DFT results

r2SCAN+U predicts that cubic Ba₄MnSn₃O₁₂ (space group Im3̄m) (at 600 K) has a median mean free path Λ of thermal energy carriers of 14 nm, a median heat-carrier speed of 3.2 km/s and a median heat-carrier lifetime of 5.0 ps. r2SCAN gives orthorhombic CaMg₂Se₃ (space group Immm) (at 300 K) a median mean free path Λ of thermal energy carriers of 14 nm, a median heat-carrier speed of 2.7 km/s and a median heat-carrier lifetime of 5.3 ps.